{"compound": "hexagonal Al4SiC4", "system": "-0.75% biaxial strain in the (0001) plane", "method": "PET-OMAD-S (machine-learned potential)", "lowest zone-centre optic mode frequency (negative when imaginary) [cm⁻¹]": 78.83}
{"compound": "cubic zinc monoxide (ZnO)", "space_group": "F-43m", "system": "-0.8% uniaxial strain along [110]", "method": "hybrid DFT (HSE06)", "lowest zone-centre optic mode frequency (negative when imaginary) [cm⁻¹]": 387.2}
{"compound": "rhombohedral Cs3Li3As2", "space_group": "R-3m", "method": "WC", "lowest zone-centre optic mode frequency (negative when imaginary) [cm⁻¹]": 40.23}
{"compound": "tetragonal Ge5Se4Te", "space_group": "I4/mmm", "method": "PET-MAD-S 1.6 (machine-learned potential)", "lowest zone-centre optic mode frequency (negative when imaginary) [cm⁻¹]": -113.4}